Simulation summary

a near-interface V_O–H complex for a-Al2O3 on SnO(001) (located in SnO, interface 1 at a distance of 2.7 Å) was studied in HISS (remark: one site in one model; one charge is only metastable; includes a wider rearrangement of the stack; its depth differs with its charge; the same calculation in HSE06 missed its lab check), where its transition level above valence band of SnO (0/-1) equals 0.70 eV.